First-principles data

HfTaSi2 [Pmm2], at 2.5 GPa
functional: r²SCAN
calculated band gap: 0.0 eV

HfSnO4 [P4/mmm]
functional: GW (G₀W₀@PBE)
calculated band gap: 1.9 eV

AlGa2As3 [Cm, monoclinic], -0.5% uniaxial strain along [100]
functional: HSE06@PBE
calculated band gap: 1.2 eV

Cd6Mg2S3Se5 [Cm, monoclinic], +2% biaxial strain in the (001) plane, other dimensions held
functional: PBE
calculated band gap: 0.8 eV

Sn3S4Se2 [Cm, monoclinic], -2.25% biaxial strain in the (001) plane, other dimensions held
functional: LDA
calculated band gap: 0.6 eV

LaNiSi [I41md], -3% biaxial strain in the (001) plane, other dimensions held
functional: PBEsol
calculated band gap: 0.0 eV
measured: unstrained LaNiSi (I41md): band gap 0 eV (a metal, no gap)

PbGe9 [C2, monoclinic]
functional: r²SCAN
calculated band gap: 0.0 eV

Zn2HgSTe2 [P3m1, trigonal]
functional: HSE06
calculated band gap: 0.3 eV

NbInO4 [Cmmm, orthorhombic], +2.4% biaxial strain in the (010) plane
functional: HSE06@PBE
calculated band gap: 3.9 eV

TiHfPb2O6 [P4/mmm, tetragonal]
functional: PBEsol
calculated band gap: 1.6 eV

W2S3Te [Pmn21]
functional: HSE06@PBE
calculated band gap: 1.1 eV

W2Se3Te [P3m1, trigonal], -3% uniaxial strain along [11-20], other dimensions held
functional: rev-vdW-DF2
calculated band gap: 0.8 eV

zinc-blende ZnS [F-43m]
functional: HSE06
calculated band gap: 3.5 eV
measured: band gap 3.68 eV (zinc blende, direct, bulk)

Ge5Sn3 [P3m1, trigonal]
functional: PBE
calculated band gap: 0.0 eV

Ge2C3 [R3m, rhombohedral]
functional: LDA
calculated band gap: 0.0 eV

Zr3HfO8 [P-4m2, tetragonal], +1.5% biaxial strain in the (001) plane
functional: GW (G₀W₀@PBEsol)
calculated band gap: 5.4 eV